DFT results

* β-Sn3N4, under uniaxial strain of +3% in the [0001] direction: PET-MAD-S 1.6 (machine-learned potential) energy relative to the unstrained cell 9.616 meV/atom, uniaxial stress, positive in tension 6.124 GPa